Computed values

* Ba<sub>3</sub>MgNb<sub>2</sub>O<sub>9</sub> (barium magnesium niobium oxide) (P-3m1, #164): r²SCAN static dielectric constant κ 39; vs experiment: static permittivity 31 (ceramic, at microwave frequency)